{"formula": "AgFe₂GaTe₄", "sg": "No. 39", "xc": "PBEsol", "remark": "not the ground state", "calculated electronic band gap [eV]": 0.0}
{"formula": "Cs₂BaCd₂Te₄", "sg": "No. 12", "xc": "ωB97X", "calculated electronic band gap [eV]": 6.2}
{"formula": "YAuOS", "sg": "Cmme", "xc": "GLLB-SC", "calculated electronic band gap [eV]": 1.8}
{"formula": "BaIrRhP2", "sg": "I-4m2", "xc": "rMGGAC", "calculated electronic band gap [eV]": 0.0}
{"formula": "SrPbZrVO6", "sg": "F-43m", "case": "on the lattice of SrCaZrVO6", "xc": "r2SCAN", "calculated electronic band gap [eV]": 0.0}
{"formula": "TiAl₂", "sg": "No. 59", "xc": "rSCAN", "calculated electronic band gap [eV]": 0.0}
{"formula": "Sr₄In₂Zn₆Sn₃Ge₅", "sg": "No. 42", "case": "(001)-plane biaxial strain: -0.75%", "xc": "HISS", "calculated electronic band gap [eV]": 0.0}
{"formula": "Zn₄SeSTe₂", "sg": "No. 40", "xc": "r2SCAN", "calculated electronic band gap [eV]": 1.5}
{"formula": "NaCuSe", "sg": "No. 67", "xc": "HSE06", "calculated electronic band gap [eV]": 2.9}
{"formula": "ZrAlNi₆", "sg": "No. 123", "case": "using the ZrCoNi₆ cell parameters", "xc": "PBEsol", "calculated electronic band gap [eV]": 0.0}
{"formula": "C₁₆H₈N₂", "sg": "No. 2", "case": "under 2 GPa pressure", "xc": "DD-r2SCANH", "calculated electronic band gap [eV]": 2.6}
{"formula": "elemental selenium", "sg": "No. 152", "xc": "r2SCAN", "remark": "doubtful: it relaxed to a cell whose proportions differ from the given one's by over 8%", "calculated electronic band gap [eV]": 1.3, "experiment": "band gap = 1.79 eV"}
{"formula": "MoCu", "sg": "No. 221", "xc": "HISS", "calculated electronic band gap [eV]": 0.0}
{"formula": "TaGe", "sg": "No. 65", "xc": "PBEsol", "calculated electronic band gap [eV]": 0.0}
{"formula": "Ba₂Zr₂N₅", "sg": "No. 123", "case": "using the Ba₂Zr₂O₅ cell parameters", "xc": "r2SCAN", "calculated electronic band gap [eV]": 0.0}
{"formula": "spinel CdIn2O4", "sg": "Fd-3m", "case": "at 8 GPa", "xc": "DD-r2SCANH", "calculated electronic band gap [eV]": 3.4}